Calculated properties

Q: What does HSE06+D3 give for Sn8Si(SCN)7NSF8 (Cm)?
A: The atomic volume is 19 Å^3/atom.

Task: estimate the HSE06 result for CuHgInTe3 (Cm).
Answer: atomic volume 32 Å^3/atom

Q: What does PBEsol give for MgZr2O5 (Cmcm)?
A: The atomic volume is 13 Å^3/atom.

Task: estimate the HSE06 result for AgZnGaS3 (Cm).
Answer: atomic volume 21 Å^3/atom

Task: estimate the r2SCAN+rVV10 result for Co2(HPO2S)(HPO3)·2H2O (Pca21).
Answer: atomic volume 11 Å^3/atom

Q: What does HSE06 give for Cu2HgSiTeS3 (Cm)?
A: The atomic volume is 22 Å^3/atom.

Q: What does r2SCAN+rVV10 give for ZnPbBiAs (R3m)?
A: The atomic volume is 31 Å^3/atom.

Q: What does r²SCAN give for ScCoGa5 (P4/mmm)?
A: The atomic volume is 16 Å^3/atom.